formula & symmetry & functional & E_f [eV/atom] \\
\hline
TiCl & C2/m & r²SCAN+U+rVV10 & -1.16 \\
CsZn2AlTe4 & C222 & r²SCAN & -0.74 \\